{"compound": "NH2- and NH-covered beta-phase Si3N4(0001) (6.0 and 6.0 per nm², respectively)", "system": "C atom (in a molecule with no bond to the surface; bonded to 3 H and C) of intact adsorbed Si(nPr)(OMe)3, adsorbed at an areal density of 0.67/nm²", "method": "PBEsol ΔSCF on r2SCAN+rVV10 geometries", "remark": "not checked against measurements", "core-level C 1s binding-energy shift (relative to C bonded to 3 H and C in gaseous Si(nPr)(OMe)3) [eV]": -1.11}